First-principles data

At the HSE06 on r²SCAN geometries level, an O atom (bonded to 1 Ga and 3 Zn; 2.98 Å from the defect) at an O vacancy holding two H (charge 0; as two H on metals; the missing O was bonded to 3 In and 1 Zn; nearest metals Zn at 1.9 Å, In at 2.2 Å, In at 2.2 Å, In at 2.3 Å and Zn at 3.0 Å) in InGaZnO4 with an amorphous structure (remark: such values missed their lab check; a learned potential made the glass; the sign means little, as η is near 1) shows a ¹⁷O NMR quadrupolar coupling parameter C_Q of -2.09 MHz.